clean Rh(111) surface, Cl atom (bonded to Hf) of intact adsorbed HfCl4, coverage 1.01 per nm²
functional: r2SCAN ΔSCF on r2SCAN+rVV10 geometries
remark: its lab check passed, but had no case like this
Cl 2p3/2 XPS peak position on a Fermi-referenced binding-energy scale calibrated with one measured line: 198.11 eV

InGaZnO4 in the amorphous state, Ga atom (with a share of the trapped electrons; neighbours O at 1.85, 1.88 and 1.90 Å; nearest metal In at 2.62 Å; 1.63 Å from the defect) at an O vacancy (charge 0; the missing O was bonded to 1 In, 1 Ga and 1 Zn; nearest metals In at 1.6 Å, Ga at 1.6 Å, Zn at 2.7 Å, Zn at 3.1 Å and Ga at 3.4 Å)
functional: LAK on r2SCAN geometries
remark: such values missed their lab check; a learned potential made the glass; the sign means little, as η is near 1
⁷¹Ga quadrupolar coupling constant C_Q: 13.7 MHz
EFG tensor asymmetry: 0.93

hydroxylated monoclinic HfO2(-111) surface (2.3 terminal OH/nm², 2.3 bridging OH/nm²), C atom (bonded to O and Co, and to O of the surface) of intact adsorbed CoCp(CO)2, coverage 0.76 per nm²
functional: r2SCAN ΔSCF on r2SCAN+rVV10 geometries
remark: not checked against measurements; a bond of the surface opens
initial-state part of the C 1s shift (relative to C bonded to O and Co in gaseous CoCp(CO)2): 1.17 eV

gas-phase ligand-exchange intermediate (reactants ZrF4 + BH3, products ZrHF3 + BH2F), singlet, with both the old and the new bonds
functional: ωB97X-D3(BJ)
interatomic distance R(Zr-F) for the bond cleaved during the reaction: 2.16 angstrom
Zr-F Mayer bond order (bond broken by the reaction): 0.36
interatomic distance R(B-H) for the bond cleaved during the reaction: 1.25 angstrom
B-H Mayer bond order (bond broken by the reaction): 0.78
Zr–H separation for the bond created by the reaction: 2.23 angstrom
MBO of the Zr–H bond that forms in the reaction: 0.20

gaseous MoO2Cl2(OMe2), name: dichloro(dimethyl ether)dioxomolybdenum
functional: ωB97X-D3(BJ)
minimum center–ligand bond length r(Mo–O): 1.657 angstrom
center-to-ligand d_max(Mo–O): 2.454 angstrom
centre-to-ligand Mo–Cl distance: 2.277 angstrom
Cl–Mo–Cl valence angle: 124 °
narrowest Cl–Mo–O angle: 78 °
largest angle subtended at Mo by Cl and O: 114 °

B in an interstitial site of the (114) symmetric tilt grain boundary about [1-10] in C11b MoSi2, one solute atom per 0.81 nm²
functional: RPBE
remark: not checked against measurements; the fracture surfaces are metastable
Rice-Wang change in cleavage work per impurity atom (negative when embrittling), impurity left in place on cleavage: -0.42 eV

a Ga dangling bond (backed by three N) near the interface of Al2O3 on Al0.25Ga0.75N(0001), 0.9 Å into the Al0.25Ga0.75N from interface 1, the Ga face, (0001), of Al0.25Ga0.75N against Al2O3, total charge 0, reaction: Ga• + HF → Ga-F + H
functional: HISS
remark: one path at one site in one model; the released atom ends up bonded, not free; the reactants have a lower arrangement; not checked against measurements
activation energy of the forward reaction: 0.87 eV
reaction energy (negative = exothermic): 0.17 eV

Mo adatom on freestanding pristine 1H-WSe2 monolayer, biaxially stretched by 6%
functional: HSE06+rVV10 on r2SCAN+rVV10 geometries
remark: the same calculation in r2SCAN+rVV10 missed its lab check; may not be converged
E_TS − E_free atom for penetration through the sheet: -1.17 eV